First-principles data

With r2SCAN+rVV10, we obtain for the (103) surface of InSn2Cl5 (space group I4/mcm) a surface formation energy of 0.20 J/m2.